DFT results

La3CuSnSe7 in P63, -1.2% biaxial strain in the (0001) plane
functional: GGA-PBEsol
lowest Γ-point phonon frequency excluding acoustic modes (imaginary reported as negative): 38.52 cm⁻¹